tin at the coincidence-lattice interface of rhodium (111) with the nitrogen-terminated (111) face of TiN, one solute atom per 1.00 nm², matched at 16:13 surface cells, rotated by 13.9°, TiN strained by -0.4% and -0.4% by PBEsol (remark: not checked against measurements; an idealized interface, with no sites tried inside the TiN) => energy change on moving the solute from a substitutional site in bulk Rh to the most stable segregation site -0.21 eV